Calculated properties

H transfer from adsorbed Mo(N(CH3)2)4 to the surface to form Mo(CH3NCH2)(N(CH3)2)3* + H* on Mo(110) already covered with 9.1 C atoms/nm², 1.75 nm² cell; r2SCAN+rVV10//rev-vdW-DF2 (remark: the same calculation in rev-vdW-DF2 missed its lab check on clean surfaces' barriers; the surface itself rearranges; the layer rearranges into a lower form than its reference; the layer has a lower arrangement that the search missed; counts from the reactant's rearranged layer; may include a further rebuilding of the surface); Ea,rev (from separately adsorbed products) 1.40 eV